Calculated properties

Al3In3B2N8 (Cmm2), neutral nitrogen-site vacancy (V(N)) (site 4 of 4), 32 atoms per supercell by DFT (LDA) (remark: doubtful: the moment doesn't fit the electron count, so bands are partly filled on this k-mesh) => M_tot per cell 0.510 μ_B, highest spin magnetic moment among all atomic sites 0.054 μ_B
AuTi4AsN2 (11-20) (P-6m2), film thickness 7.7 Å by DFT-PBEsol => work function 3.75 eV
Al4AgNi2Co (P4/mmm), neutral cobalt-site vacancy (V(Co)), 32 atoms per supercell by r2SCAN+rVV10 => DOS within ~0.4 eV of EF 0.340 states/eV per atom, spin polarisation near the Fermi level -8.43 %, highest spin magnetic moment among all atomic sites 0.969 μ_B
PdPt3 (0001) (P63/mmc), film thickness 4.6 Å by HISS => DOS within ~0.2 eV of EF 0.655 states/eV per atom